Calculated properties

[r²SCAN+rVV10] HfZrTaTeSe5 (Cm): average DOS within approximately ±0.4 eV of the Fermi level = 0.365 states/eV per atom, ΔH_mix relative to HfZrTaTe6 (Cm) and HfZrTaSe6 (Cm) = 11.80 meV per atom
[DFT-LDA] tetragonal Y2BiPS2 (P-4m2, No. 115) (remark: doubtful): average DOS within approximately ±0.4 eV of the Fermi level = 0.082 states/eV per atom
[r²SCAN] monoclinic VIrO5 (C2/c, No. 15), neutral v_Ir center, 28 atoms per supercell: average DOS within approximately ±0.4 eV of the Fermi level = 0.312 states/eV per atom, spin polarisation near the Fermi level = -18.36 %, highest spin moment of any atom = 0.756 μ_B
[r²SCAN] tetragonal Ti2NbMo5 (I4/mmm, No. 139), Zr_Nb center, substitution level 1/4: average DOS within approximately ±0.4 eV of the Fermi level = 1.024 states/eV per atom
[AM05] rhombohedral Rh3Te8 (R-3, No. 148), Br_Te center (4-fold site), substitution level 1/24: average DOS within approximately ±0.4 eV of the Fermi level = 0.361 states/eV per atom
[DFT-LDA] tetragonal La12Y3Sc (P4/mmm, No. 123), neutral Y_La center (site 3 of 5), 32 atoms per supercell: average DOS within approximately ±0.4 eV of the Fermi level = 1.457 states/eV per atom
[HSE] monoclinic Pd8CdAu7Bi2 (Cm, No. 8): average DOS within approximately ±0.4 eV of the Fermi level = 0.295 states/eV per atom
[MS2] trigonal Hf2WSi3C6 (P3m1, No. 156): average DOS within approximately ±0.4 eV of the Fermi level = 0.202 states/eV per atom
[GGA-PBEsol] monoclinic Sn3Ge6Si (Cm, No. 8), Al_Sn center (site 1 of 3), substitution level 1/9: average DOS within approximately ±0.4 eV of the Fermi level = 0.153 states/eV per atom
[GGA-PBEsol] CaLa2CoO6 (R-3), Sr substituting for La, 1 in 8: average DOS within approximately ±0.4 eV of the Fermi level = 0.392 states/eV per atom, spin polarisation near the Fermi level = -92.52 %, net spin magnetisation per cell = 5 μ_B, highest spin moment of any atom = 0.925 μ_B
[GGA-PBEsol] Sc14Hf14Ir20Pd (R3): average DOS within approximately ±0.4 eV of the Fermi level = 0.416 states/eV per atom
[r²SCAN+SOC] NaCl-type indium monophosphide, Ag_In center, doped with 12.5% silver: average DOS within approximately ±0.4 eV of the Fermi level = 0.437 states/eV per atom
[HSE] Ti2Ru3RhAl2 (Pmm2): average DOS within approximately ±0.4 eV of the Fermi level = 0.252 states/eV per atom
[GGA-PBEsol] orthorhombic KSrNb2O6 (Cmmm, No. 65), S_O center (site 2 of 2), substitution level 1/18: average DOS within approximately ±0.4 eV of the Fermi level = 0.178 states/eV per atom
[HSEsol] orthorhombic ZrPd3Ge2 (Pmc21, No. 26): average DOS within approximately ±0.4 eV of the Fermi level = 0.420 states/eV per atom
[r²SCAN+SOC] hexagonal CoNb3S6 (P6322, No. 182), Sb_Nb center (site 1 of 2), substitution level 1/12 (remark: doubtful: a missing or small moment may come from starting with too little spin, or none): average DOS within approximately ±0.4 eV of the Fermi level = 0.454 states/eV per atom